DFT results

hexagonal BaCdGa intermetallic (P6₃/mmc, #194) / DFT (LDA) / average DOS within approximately ±0.2 eV of the Fermi level: 0.990 states/eV per atom